Computed values

crystal; symmetry; case; functional; nearest-neighbor distance averaged over all atoms [Å]; film thickness (nucleus to nucleus) [Å]; shortest interatomic distance d_min [Å]
monoclinic InGa₃As₄ (0 1 0) surface; #8; 6.2 Å film; PBE; 2.496; 4.753; 2.443
orthorhombic Fe₃Co (0 1 0) surface; #65; 4.0 Å film; PBE; 2.394; 1.974; 2.325